Compound & Space group & System & Functional & Remark & Weighted electron mobility, the mobility times the density-of-states mass to the power 3/2 [cm²/(V s)] & Momentum relaxation time of electrons [fs] \\
\hline
scheelite-type BaMoO4 & I41/a & carriers: electrons & PBEsol, with HSE06's band energies & not converged & 17 & 3 \\